crystal & space group & case & method & calculated bandgap [eV] & observed \\
\hline
ordered GaP0.5Sb0.5 & - & (11-20)-oriented slab, thickness ≈ 8 Å, Bi substituted for the outermost Sb & HSEsol & 1.51 & - \\
wurtzite Si0.5Ge0.5(10-10) surface & - & H-terminated 13.5 Å slab & HSE06@PBE & 1.33 & Si0.5Ge0.5 (alloy, amorphous): optical gap 1.43 eV (film, hydrogenated a-Si,Ge:H, about 50 at.% Ge, magnetron sputtered, Tauc plot) \\
TiV2MoO8 & P-1, #2 & - & r²SCAN+rVV10 & 0.00 & - \\
Cd4S3O & P-43m & - & PBEsol & 0.29 & - \\
ordered Ga0.75Al0.25N & P3m1, #156 & - & PBE0@PBE & 4.34 & Ga0.75Al0.25N (alloy): optical gap 4.2 eV (film, nanostructure, 10 K, approximate absorption edge, waveguide layer in GaN quantum dot heterostructure, photoluminescence excitation) \\
Na3BSe2S & Cc, #9 & - & HSE06@PBE & 3.24 & - \\
ordered ZnS0.5Se0.5(11-20) surface & P3m1, #156 & 5.8 Å slab & PBEsol & 2.54 & - \\
ordered In0.5Ga0.5(110) surface & Pm-3m, #221 & 15.0 Å slab & PBEsol & 0.00 & - \\